LiCu2S2 (P-3m1) / DFT-r2SCAN / modulus of rigidity: 21 GPa / Young modulus: 57 GPa
CaBa2Sb2 (P21/c, No. 14) / r2SCAN+rVV10 / modulus of rigidity: 12 GPa / Young modulus: 31 GPa
ScO2 (C2/m, No. 12) / DFT-r2SCAN / modulus of rigidity: 95 GPa / Young modulus: 244 GPa
1T-PtTe2 / r2SCAN+D4 / modulus of rigidity: 34 GPa / Young modulus: 84 GPa
A15 SnTa3 / DFT-r2SCAN / modulus of rigidity: 38 GPa / Young modulus: 106 GPa
Ge2TeSe (R-3m) / r2SCAN+rVV10 / modulus of rigidity: 49 GPa / Young modulus: 114 GPa
Mn3Hf2Ge (P63/mmc, No. 194) / DFT-r2SCAN / modulus of rigidity: 92 GPa / Young modulus: 210 GPa
MgB2C2 (Pnnm, No. 58) / r2SCAN+rVV10 / modulus of rigidity: 129 GPa / Young modulus: 301 GPa
Pd6Ca5Ge6 (Im-3m, No. 229) / DFT-r2SCAN / modulus of rigidity: 45 GPa / Young modulus: 114 GPa
V5C2 (C2/c, No. 15) / DFT-r2SCAN / modulus of rigidity: 127 GPa / Young modulus: 329 GPa
Al8Si (I4/mmm, No. 139) / DFT-r2SCAN / modulus of rigidity: 37 GPa / Young modulus: 99 GPa
BiHoSe3 (Pnma, No. 62) / r2SCAN+rVV10 / modulus of rigidity: 25 GPa / Young modulus: 63 GPa
GaCaGeH (P3m1, No. 156) / DFT-r2SCAN / modulus of rigidity: 44 GPa / Young modulus: 106 GPa
TiBaGeSi2O9 (Ama2, No. 40) / DFT-r2SCAN / modulus of rigidity: 56 GPa / Young modulus: 144 GPa
Pd4Pr3Ge4 (Immm, No. 71) / DFT-r2SCAN / modulus of rigidity: 55 GPa / Young modulus: 141 GPa
Mg17YBa (R3m, No. 160) / DFT-r2SCAN / modulus of rigidity: 26 GPa / Young modulus: 63 GPa